Within r²SCAN, intermetallic W3Mo4 (space group I4/mmm) is found to have an average volume of tungsten atoms by Bader partitioning of 16.4 Å³ and an average volume of molybdenum atoms by Bader partitioning of 15.3 Å³.